gaseous Ni(EtCp) (name: (ethylcyclopentadienyl)nickel) was studied in PBE0-D3(BJ)//ωB97X-D3(BJ) (remark: not checked against measurements), where its VEA equals 0.67 eV.
Within PBE0-D3(BJ)//ωB97X-D3(BJ), gaseous GeFI3 (name: fluorotriiodogermane) (remark: not checked against measurements; probably a little low, as the bonds to iodine come out too short) is found to have a VEA of 1.56 eV and a first VDE of the corresponding monoanion of 3.15 eV.
gaseous Fe(CO)2 (name: dicarbonyliron) was studied in CCSD(T)//ωB97X-D3(BJ) (remark: not checked against measurements; spin-contaminated), where its VEA equals 0.66 eV.
Within ωB97M-V//ωB97X-D3(BJ), gaseous WBr6 (name: tungsten hexabromide) (remark: not checked against measurements; far from the other functionals) is found to have a VEA of 4.40 eV, an adiabatic electron affinity EA_ad of 4.57 eV and a first VDE of the corresponding monoanion of 4.63 eV.
gaseous Si(SiH3)Cl (name: chloro(silyl)silicon) was studied in r2SCAN-D4//ωB97X-D3(BJ) (remark: not checked against measurements), where its VEA equals 1.64 eV, its adiabatic electron affinity EA_ad equals 1.87 eV and its first VDE of the corresponding monoanion equals 2.03 eV.
gaseous MoCp2Cl (name: chlorobis(cyclopentadienyl)molybdenum) was studied in ωB97M-V//ωB97X-D3(BJ) (remark: not checked against measurements), where its VEA equals 0.65 eV, its adiabatic electron affinity EA_ad equals 1.04 eV and its first VDE of the corresponding monoanion equals 1.35 eV.
gaseous BClBr2 (name: dibromochloroborane) was studied in B2GP-PLYP-D3(BJ)//ωB97X-D3(BJ) (remark: not checked against measurements), where its VEA equals 0.08 eV, its adiabatic electron affinity EA_ad equals 0.73 eV and its first VDE of the corresponding monoanion equals 1.84 eV.
gaseous GaHI (name: hydridoiodogallium) was studied in r2SCAN-D4//ωB97X-D3(BJ) (remark: not checked against measurements; probably a little low, as the bonds to iodine come out too short), where its VEA equals 1.43 eV and its first VDE of the corresponding monoanion equals 2.40 eV.
gaseous Ru(NMe2) (name: (dimethylamido)ruthenium) was studied in PBE0-D3(BJ)//ωB97X-D3(BJ) (remark: not checked against measurements), where its VEA equals 0.57 eV, its adiabatic electron affinity EA_ad equals 0.62 eV and its first VDE of the corresponding monoanion equals 0.61 eV.
Within B2GP-PLYP-D3(BJ)//ωB97X-D3(BJ), gaseous MnBr2 (name: manganese dibromide) (remark: not checked against measurements; spin-contaminated) is found to have a VEA of 1.33 eV, an adiabatic electron affinity EA_ad of 1.36 eV and a first VDE of the corresponding monoanion of 1.37 eV.
Within CCSD(T)//ωB97X-D3(BJ), gaseous VO(OMe)2 (name: dimethoxooxovanadium) (remark: not checked against measurements; spin-contaminated) is found to have a VEA of 0.60 eV.
Within ωB97M-V//ωB97X-D3(BJ), gaseous Ni(CO)3(OH2) (name: aquatricarbonylnickel) (remark: not checked against measurements) is found to have a VEA of 0.10 eV, an AEA to a weakly bound anionic complex of fragments of 1.08 eV and a vertical detachment energy (VDE) of the anion as a loosely bound fragment complex of 1.40 eV.
gaseous GeMeI3 (name: triiodo(methyl)germane) was studied in PBE0-D3(BJ)//ωB97X-D3(BJ) (remark: not checked against measurements; probably a little low, as the bonds to iodine come out too short), where its VEA equals 0.97 eV and its first VDE of the corresponding monoanion equals 2.77 eV.
Within r2SCAN-D4//ωB97X-D3(BJ), gaseous TaI4 (name: tantalum tetraiodide) (remark: not checked against measurements; probably a little low, as the bonds to iodine come out too short) is found to have a VEA of 2.08 eV and a first VDE of the corresponding monoanion of 2.42 eV.
gaseous FeF2 (name: iron difluoride) was studied in B2GP-PLYP-D3(BJ)//ωB97X-D3(BJ) (remark: not checked against measurements; spin-contaminated), where its VEA equals 1.18 eV, its adiabatic electron affinity EA_ad equals 1.22 eV and its first VDE of the corresponding monoanion equals 1.30 eV.
Within PBE0-D3(BJ)//ωB97X-D3(BJ), gaseous AlCl2Br (name: bromodichloroaluminium) (remark: not checked against measurements) is found to have a VEA of 0.26 eV, an adiabatic electron affinity EA_ad of 1.51 eV and a first VDE of the corresponding monoanion of 2.71 eV.